Computed values

Ti substituting for Ni at the coincidence interface of NiAl(110) with Si-terminated 3C-SiC(111) (substituting for Ni 0.4 Å from the interface plane, one solute atom per 1.16 nm², matched at 10:14 surface cells, rotated by 10.9°, SiC strained by 1.4% and -0.6%) was studied in DFT (r2SCAN) (remark: not checked against measurements; an idealized interface, with no sites tried inside the SiC), where its E_seg relative to a substitutional site in bulk NiAl (negative if bound) equals -2.39 eV.
substitutional Ti on the Al sublattice at the NiAl(110)/N-terminated wurtzite AlN(000-1) coincidence interface (one solute atom per 0.93 nm², matched at 8:11 surface cells, rotated by 12.4°, AlN strained by 3.7% and -2.7%) was studied in DFT-PBEsol (remark: not checked against measurements; an idealized interface, with no sites tried inside the AlN), where its impurity segregation energy at the most favourable site with respect to a substitutional lattice site in bulk NiAl (negative = exothermic) equals -0.74 eV.